Formula  Symmetry  Theory  Result
WRh8  I4/mmm  rev-vdW-DF2  mean density of states in a window of roughly ±0.2 eV centred on EF 0.956 states/eV per atom
Fe2PdNi  I4/mmm, no. 139  DFT-PBEsol  mean density of states in a window of roughly ±0.2 eV centred on EF 0.608 states/eV per atom; Fermi velocity averaged over the Fermi surface 4.582 10⁵ m/s; spin polarisation near the Fermi level -49.45 %; Hill-averaged shear modulus GH 89.19 GPa; isotropic Young's modulus in the Voigt–Reuss–Hill (VRH) scheme 233.6 GPa; elastic stiffness coefficient c11 261.6 GPa